Simulation summary

[r2SCAN] BaInGa3 (I4mm): mean Bader charge on barium atoms = 1.23 e, mean Bader charge on indium atoms = -0.30 e, mean Bader charge on gallium atoms = -0.31 e
[r2SCAN] Mg2Pd5Pt (Pbam): Pd–Pt nearest-neighbor distance = 2.76 Å, Mg–Pd nearest-neighbor distance = 2.77 Å